Simulation summary

The (110) surface of AgY (Pm-3m) (15.2 Å film) was studied in r²SCAN, where its workfunction equals 3.37 eV. Within r²SCAN, the (101) surface plane of Ca3Cu2O4Cl2 (I4/mmm) (11.5 Å slab) (remark: doubtful: it includes the strain energy of another functional's geometry) is found to have a specific surface energy of 0.95 J/m2. Within GGA-PBEsol, RuNiSi4 (P4/mmm) is found to have an electronic density of states near the Fermi level (within about 0.2 eV) of 0.356 states/eV per atom, a G_Hill of 44.54 GPa, an E_VRH of 122.9 GPa, a stiffness matrix element C11 of 213.5 GPa, a stiffness matrix element C12 of 132.6 GPa and a stiffness matrix element C13 of 157.2 GPa. Within LDA, a free-standing 2D crystal of InTe (R3m) (1L) is found to have a directional harmonic mean hole mass ⟨1/mh*⟩⁻¹ of 3.139 m0. HfTiVN3 (P3m1) was studied in LDA, where its electronic density of states near the Fermi level (within about 0.4 eV) equals 0.525 states/eV per atom. Within HSEsol, a neutral Zn vacancy (site 2 of 2) in MgZnO2 (P3m1) (32-atom cell) is found to have a calculated widest DOS gap near the Fermi level EF of 2.356 eV, a calculated E_LUMO − E_HOMO of 0.384 eV, a total spin magnetic moment of the cell of 2 μB and a largest atomic spin magnetic moment of 0.474 μB. In experiments on Mg0.5Zn0.5O (alloy), the band gap is 4.5 eV (film). Within MACE-MPA-0 (machine-learned potential), ZrTiSi2 (Pmn21) is found to have a G_Hill of 94.44 GPa and an E_VRH of 233.2 GPa. Within rev-vdW-DF2, a free-standing 2D crystal of α-SnO (3L) is found to have an energy of cleavage of 0.42 J/m2. Within GGA-PBEsol, the (001) surface plane of karrooite (MgTi2O5) (15.2 Å slab) is found to have an E_vac − E_VBM of 6.16 eV. Within SevenNet-0 (machine-learned potential), a neutral vacant germanium site (site 1 of 3) in SiGe (P3m1) (biaxially strained by +1.5% in the (0001) plane ({111} in cubic notation), cell of 24 atoms, germanium-rich conditions) is found to have a ΔEf of 2.27 eV. Within HSE06@PBE, GeO2 (I41/amd) is found to have a calculated widest DOS gap near the Fermi level EF of 4.171 eV and a calculated E_LUMO − E_HOMO of 4.171 eV. In experiments on GeO2 (rutile, P42/mnm), the band gap is 4.68 eV. A neutral selenium-on-carbon antisite in ZnGeCSe (I212121) (pure-element reservoirs, 32-atom supercell) was studied in GGA-PBEsol, where its ΔEf equals -0.18 eV.